First-principles data

compound  space group  functional  width of the energy range where the principal components of Re ε differ in sign [eV]  mean imaginary part of the interband dielectric function from 800 to 2500 nm
Sc2ZrNiAu2Al3  Amm2  r²SCAN  0.00  35
SrMg3Rh  P21/m  r²SCAN  0.00  38
BaZn2In2  P4/nmm  r²SCAN  0.00  23
Y2Au3Sn2  R-3m  r²SCAN  0.00  39
Mg8Ir2Ag  C2/m  r²SCAN  0.00  38
La8P3SeS4  R-3m  r2SCAN+rVV10  0.00  2.3
iota-phase Ce7O12  -  r2SCAN+U  0.00  0.51
MgIn2  C2/m  r²SCAN  0.00  72